Calculations on the gas-phase reaction WF5(NEt2) → WF5 + NEt2 with a collision-limit estimate on ωB97M(2)//PBE0-D3(BJ) (remark: not checked against measurements) yield an upper limit of log10 k∞ (k∞ in s⁻¹) at 200 °C of -14.1, an upper limit of log10 k∞ (k∞ in s⁻¹) at 300 °C of -8.0 and an upper limit of log10 k∞ (k∞ in s⁻¹) at 400 °C of -3.8. With PBEsol, we obtain for cubic Au (Fm-3m, No. 225) (fully relaxed (110)[001] shear deformation) a true shear stress at a shear strain of 1.4% of 0.46 GPa, a true shear stress at a shear strain of 3.5% of 1.17 GPa and a true shear stress at a shear strain of 7% of 2.18 GPa. With LAK on r2SCAN geometries, we obtain for a Ga atom (bonded to 4 O; 3.95 Å from the defect) at interstitial H (charge -1; as a hydroxyl; nearest metals Ga at 2.5 Å, Zn at 2.6 Å, Zn at 2.6 Å, In at 2.6 Å and Zn at 2.7 Å) in amorphous oxide with a metal composition of In:Ga:Zn = 1:1:4 (remark: such values missed their lab check; a learned potential made the glass; it may ionize in a larger cell; metals trap two of the electrons, and in HSE06 such forms are almost never as stable as charge +1) a gallium-71 quadrupolar coupling C_Q of -9.9 MHz. Calculations on one H2O molecule in hydrogenated amorphous silicon nitride (SiN:H) with 20% H (modelled as Si44N62H26) (at one cell's lowest site, centred 2.06 Å from the nearest atom of the undisturbed glass, closest contact H to H 1.69 Å, at rest) with r2SCAN+rVV10 (remark: the glass is a bond-switching model; for the intact gas, which may also react with the glass) yield a 7th highest harmonic frequency of the guest (host atoms fixed) of 270 cm^-1, a 8th highest harmonic frequency of the guest (host atoms fixed) of 210 cm^-1 and a 9th highest harmonic frequency of the guest (host atoms fixed) of 150 cm^-1.